First-principles data

Q: What does r2SCAN ΔSCF on r2SCAN+rVV10 geometries give for a surface W atom (bonded to 10 W, and to Ti and Br of the adsorbate; level with the adsorbate-free surface's top heavy atom; one of 4 alike) beside reacted TiBr4 (split into Br2Ti (on W) and 2 × Br (on W)) on adsorbate-free W (110) facet (surface coverage 0.88 nm⁻²) (remark: its lab check passed, but had no case like this; other products may be lower)?
A: The W 4f7/2 core-level binding energy relative to E_F (calibrated against one experimental peak) is 31.08 eV, the ΔBE(W 4f7/2) vs. the substrate peak is -0.31 eV, the W 4f7/2 initial-state shift vs. the substrate line is -0.22 eV and the W 4f7/2 final-state shift vs. the substrate line is -0.09 eV.